HSE06 gives rhombohedral CrRu₃Si₃Te in R3 a theoretical electronic band gap of 0.00 eV.
PBE linear response predicts that tetragonal TiFeCo₄Si₂ in I4₁/amd (transition: Curie) has a linear-response Curie–Weiss temperature ΘCW of 608 K.
r2SCAN predicts that ScUO4 in P2/c has an atomic volume of 12.8 Å³/atom.
r2SCAN predicts that orthorhombic NbNS in Pmmn has an atomic volume of 17.9 Å³/atom.
r2SCAN+rVV10 predicts that AsTeCl in P63mc has a volumetric mass density of 4.91 g/cm3, an energy relative to competing phases of -2 meV atom⁻¹ and an E_coh of 2.70 eV/atom.
r2SCAN+U predicts that tetragonal manganese(III) fluoride (MnF₃) in I4/mcm has a theoretical electronic band gap of 0.00 eV.
r2SCAN+rVV10 predicts that orthorhombic MnBeAs in Pnma has an atomic volume of 13.6 Å³/atom.
r2SCAN gives LiEuAlO3 in Cc an atomic volume of 12.9 Å³/atom.